| formula | symmetry | functional | volume [Å³/atom] |
|---|---|---|---|
| orthorhombic HfO(CO$_{3}$) | Pbca | r2SCAN+rVV10 | 10.4 |
| orthorhombic Mn-Fe-Al compound Mn$_{2}$Fe$_{3}$Al$_{3}$ | Immm | r²SCAN | 13.1 |
| Sr7Al2Cr2Ti4Si2O17 | I4/mmm | r²SCAN | 13.2 |
| trigonal bismuth gold hafnium telluride (BiAuHfTe$_{4}$) | P$\bar{3}$m1 | r2SCAN+rVV10 | 31.2 |